Simulation summary

PBEsol predicts that the (130) surface of Al5GeP4 in I-4 has an ionization potential of 4.87 eV. r2SCAN gives the (101) surface of BaLaCuThS5 in Fmmm an ionization potential of 5.16 eV. r2SCAN predicts that the (310) surface of Ba4LaSbSe4 in I4/m has an ionization potential of 3.47 eV. r²SCAN+rVV10 gives the (210) surface of SnGe4Si in P42/n an ionization potential of 4.86 eV. r2SCAN gives the (100) surface of K2PdSnSe4 in I4/mcm an ionization potential of 5.53 eV. r²SCAN+U+rVV10 predicts that the (001) face of strontium oxide (SrO2) in I4/mmm has an ionization potential of 5.11 eV. r2SCAN predicts that the (001) surface of Cs2RbTeF in Imma has an ionization potential of 2.50 eV. r2SCAN predicts that the (100) face of tin tantalum niobium oxide (SnTa4Nb4O21) in P2/c has an ionization potential of 6.45 eV. PBEsol gives NaSr3O3F (100) in I-43m an ionization potential of 3.61 eV. r2SCAN predicts that the (110) face of barium beryllium oxide (BaBeO2) in Cmcm has an ionization potential of 3.83 eV. r2SCAN gives the (10-10) face of magnesium selenide (MgSe) in P6_3/mmc an ionization potential of 5.94 eV. r2SCAN predicts that the (01-1) face of gallium vanadium oxide (GaVO4) in P-1 has an ionization potential of 7.40 eV. r2SCAN gives Cu2GeO3 (10-10) in P6_3/mmc an ionization potential of 5.29 eV. r²SCAN+rVV10 gives Be2AlSbTe2 (011) in Pmmm an ionization potential of 5.04 eV. r²SCAN+rVV10 predicts that Mg3GeTe (0001) in R-3m has an ionization potential of 5.09 eV. r²SCAN+rVV10 gives the (0001) face of tin vanadium iodide (SnV2I6) in P-31m an ionization potential of 4.99 eV. r2SCAN gives KNaB2Te2O10 (100) in Pna2_1 an ionization potential of 6.20 eV. r²SCAN+rVV10 gives the (100) face of magnesium beryllium sulfide (MgBe2S3) in Cmc2_1 an ionization potential of 7.19 eV. r²SCAN+rVV10 gives RbKPbSnBr2Cl4 (001) in P2_1/m an ionization potential of 6.46 eV. r²SCAN+rVV10 predicts that the (100) surface of CoPS in P213 (no spin) has an ionization potential of 5.37 eV. r2SCAN gives cubic perovskite RbPaO3 (100) an ionization potential of 4.27 eV. r²SCAN+U predicts that Be2NiMnAl2O8 (10-1) in P2_1/m has an ionization potential of 5.79 eV. r²SCAN+U gives GeMoO4 (100) in Cmmm an ionization potential of 6.01 eV. r2SCAN gives defect chalcopyrite HgGa2S4 (100) in I-4 an ionization potential of 6.59 eV. r²SCAN+rVV10 predicts that Sr4Cd2As2Se3 (01-17) in P-3m1 has an ionization potential of 3.81 eV. r²SCAN+rVV10 gives the (0001) surface of Ga2GeTe4 in R-3m an ionization potential of 4.45 eV. r2SCAN predicts that CsTaTeO6 (011) in Imma has an ionization potential of 4.64 eV. r2SCAN gives the (001) face of strontium iron arsenide (SrFe2As2) in I4/mmm an ionization potential of 1.31 eV. r2SCAN gives Mg2PN3 (010) in Cc an ionization potential of 5.55 eV. r2SCAN predicts that the (001) face of sodium mercury indium sulfide (NaHg2InS4) in I-42m has an ionization potential of 6.32 eV. r2SCAN predicts that AlSi3C3N (11-20) in P3m1 has an ionization potential of 5.16 eV. r²SCAN+rVV10 predicts that the (110) face of indium nitride (InN) in F-43m has an ionization potential of 5.33 eV.